Calculated properties

With HSE06 ΔSCF on r²SCAN geometries, we obtain for a Ga atom (with a share of the trapped electrons; neighbours O at 1.87, 1.89 and 2.01 Å; nearest metal Zn at 2.66 Å; 1.46 Å from the defect) at an O vacancy with one H 2.3 Å away (charge -1; as H on metal; the missing O was bonded to 1 Ga and 3 Zn; the metals nearest to the vacant site are Ga at 1.5 Å, Zn at 1.7 Å, Zn at 1.7 Å, Zn at 2.6 Å and In at 3.4 Å) in amorphous In-Ga-Zn oxide (In:Ga:Zn = 1:3:6) (remark: not checked against measurements; a learned potential made the glass; metals trap two of the electrons, and in HSE06 such forms are almost never as stable as charge +1; without the cell's charged background, about 0.2 eV higher per unit of positive charge) a Ga 2p core-level binding energy shift relative to the Ga average in the defect-free film of -0.46 eV.

Calculations on H/InP(110) with 10.9 H atoms nm⁻² adsorbed on the originally clean surface (lateral cell area of 1.47 nm²) with r²SCAN+rVV10 (remark: a rebuilt layer, which a real surface needn't reach; from a provisional projection) yield a mean ICOHP in the unmodified structure for the back bonds to In that remain intact when surface P binds 3 added H and is lifted of -5.07 eV and a mean ICOHP per surviving P–In back bond on the modified surface (lifted surface P bonded to 3 of the added H atoms) of -3.21 eV.